Simulation summary

VFe₂Pt₂ intermetallic (C2/m); DFT (PBEsol) (remark: doubtful); shortest distance from Fe to its first shell of neighbours 2.611 Å; longest distance from Fe to its first shell of neighbours 2.694 Å